Computed values

With AM05, we obtain for hexagonal ReB₂ (rhenium diboride) [P6₃/mmc] a density of states within about 0.4 eV of the Fermi level of 0.367 states/eV per atom.
Calculations on tetragonal Hf₄GaGe [I422] with BEEF-vdW yield a density of states within about 0.4 eV of the Fermi level of 0.786 states/eV per atom.
Calculations on tetragonal ZrVGe [P4/nmm] with GGA-PBEsol yield a density of states within about 0.4 eV of the Fermi level of 0.503 states/eV per atom and a highest zone-centre vibration of the computed cell of 314.7 cm⁻¹.
With r²SCAN, we obtain for orthorhombic In₄SiGeS₂Te₄ [Amm2] (under an applied pressure of 1 GPa) (remark: doubtful: this method may have relaxed the cell to another structure than the given one) a density of states within about 0.4 eV of the Fermi level of 0.386 states/eV per atom.
With r²SCAN, we obtain for orthorhombic HfPdCuIn [Imm2] a density of states within about 0.4 eV of the Fermi level of 0.377 states/eV per atom.
Calculations on hexagonal YNi₆P₄ [P6̄m2] with r²SCAN-L yield a density of states within about 0.4 eV of the Fermi level of 0.536 states/eV per atom.
Calculations on monoclinic Ti₆C₅ [C2/m] with optB86b-vdW yield a density of states within about 0.4 eV of the Fermi level of 0.316 states/eV per atom.
With WC, we obtain for tetragonal Rh₄Ni₂AlIn₅ [I4/mmm] (keeping the Co₄Ni₂AlIn₅ lattice) a density of states within about 0.4 eV of the Fermi level of 0.385 states/eV per atom.
Calculations on ZrTe2 [Fd-3m] (on the lattice of TiTe2) with GGA-PBEsol yield a density of states within about 0.4 eV of the Fermi level of 0.359 states/eV per atom.
Calculations on triclinic CoRhIn₂O₈ [P1̄] with AM05 yield a density of states within about 0.4 eV of the Fermi level of 0.648 states/eV per atom, a spin polarisation near the Fermi level of -19.53 % and a largest spin moment on one atom of 0.898 μB.
With optPBE-vdW, we obtain for hexagonal MnGa₂ [P6/mmm] a density of states within about 0.4 eV of the Fermi level of 0.741 states/eV per atom and a largest spin moment on one atom of 3.364 μB.
Calculations on tetragonal TaRhPtMn [I4̄m2] with GGA-PBEsol yield a density of states within about 0.4 eV of the Fermi level of 0.724 states/eV per atom, a shear modulus (Hill average) of 120.4 GPa, a Young's modulus (Hill average) of 308.8 GPa, a highest zone-centre vibration of the computed cell of 234.6 cm⁻¹, a largest spin moment on one atom of 2.803 μB and a Poisson's ratio (Hill average) of 0.282.
With HSE, we obtain for triclinic Pd₃Au₃Cu₃InSn₂ [P1̄] a density of states within about 0.4 eV of the Fermi level of 0.312 states/eV per atom and an energy of mixing from PdAuCuIn and PdAuCuSn in the Pmmm structure of -0.153 meV/atom.
With GGA-PBEsol, we obtain for tetragonal TiRhIr₂Al₈ [P4/mmm] a density of states within about 0.4 eV of the Fermi level of 0.479 states/eV per atom, a shear modulus (Hill average) of 62.61 GPa, a Young's modulus (Hill average) of 160.8 GPa and a Poisson's ratio (Hill average) of 0.284.
With r²SCAN+D3(BJ), we obtain for Ta2V2AlSn [C2/m] a density of states within about 0.4 eV of the Fermi level of 0.725 states/eV per atom and an energy of mixing from TaVSn and TaVAl in the Imma structure of -19.10 meV/atom.
Calculations on tetragonal TaAl₂ [P4/mmm] with GGA-PBEsol yield a density of states within about 0.4 eV of the Fermi level of 0.644 states/eV per atom, a Drude plasma energy (mean over directions) of 3.857 eV, a Drude plasma energy (in the basal plane) of 2.528 eV, a Drude plasma energy (along c) of 5.643 eV, a resistivity times mean free path, ρλ (mean over directions) of 15.63 10⁻¹⁶ Ω m² and a resistivity times mean free path, ρλ (in the basal plane) of 32.16 10⁻¹⁶ Ω m².